Calculated properties

formula, space group, functional, computed Eg [eV]
ScZnAlO4, #160, PBE, 3.44